DFT results

crystal, symmetry, functional, result
GaCs₃Te₃, C2/m, r2SCAN+rVV10, electron effective mass at 21° from [101] 0.42 m0; effective electron mass in the b direction 0.94 m0; electron effective mass at 14° from [101̄] 5.8 m0
ScNiKS₃, P2₁/m, r2SCAN, electron effective mass along [101] 1.3 m0; effective electron mass in the b direction 3.0 m0
Ca₂Ta₂O₇ (calcium pyrotantalate), Cmcm, r2SCAN, electron effective mass along a 0.38 m0; electron mass parallel to the c-axis 1.4 m0; effective electron mass in the b direction 1.6 m0
olivine-type MnCaGeO₄, -, r2SCAN+U, electron mass parallel to the c-axis 0.40 m0; effective electron mass in the b direction 0.44 m0; electron effective mass along a 0.46 m0
PdAgLiBr₆, P3̄1c, r2SCAN+rVV10, effective mass of electrons in the (001) plane 1.3 m0; electron mass parallel to the c-axis 1.4 m0
C₆H₁₂CuN₆O₁₀, P1̄, r2SCAN+rVV10, electron effective mass at 6° from the a axis 31 m0
AlCuI₂Br₂, C2, r2SCAN+rVV10, electron effective mass at 5° from the normal to the ab plane 0.33 m0; effective electron mass in the b direction 0.38 m0; electron effective mass at 5° from the a axis 0.43 m0
HfU₃Rb₂O₁₂, R3̄m, r2SCAN, effective mass of electrons in the (001) plane 12 m0